{"formula": "LiNbO3", "case": "(0001) film, about 9 Å thick, with H for the outermost Li", "xc": "r2SCAN+rVV10", "E_vac − E_VBM [eV]": 8.24}
{"formula": "PbGa₂GeTe₂", "sg": "C2/m", "case": "two-dimensional crystal, 1 layer", "xc": "PET-MAD-S 1.6 (machine-learned potential)", "remark": "doubtful: it includes the strain energy of another functional's geometry", "E_form [eV per atom]": -0.20}
{"formula": "(110)-oriented CuInTe₂ surface", "sg": "I-42d", "case": "4.4 Å film", "xc": "PBEsol", "CBM depth below vacuum [eV]": 3.89}
{"formula": "IrNiGe2", "sg": "P21/m", "case": "(010) surface, 7.2 Å film", "xc": "PBEsol", "density of states N(E) averaged over approximately EF ± 0.2 eV [states/eV per atom]": 0.561}
{"formula": "RuFe2Ni", "sg": "P4/mmm", "xc": "PBE", "largest local magnetic moment (spin contribution) [Bohr magnetons]": 2.253}
{"formula": "Rb₂Au₂I₃Cl₃", "sg": "P1", "xc": "PBEsol+D3(BJ)", "remark": "doubtful: it includes the strain energy of another functional's geometry", "E_form [eV per atom]": -1.02}
{"formula": "GdAl₂GaO₆", "sg": "Cm", "xc": "LAK", "calculated VBM–CBM gap [eV]": 3.98}
{"formula": "Y₂Se₃", "sg": "R-3m", "case": "two-dimensional crystal, 1 layer", "xc": "PBE+D3(BJ)", "calculated VBM–CBM gap [eV]": 2.02}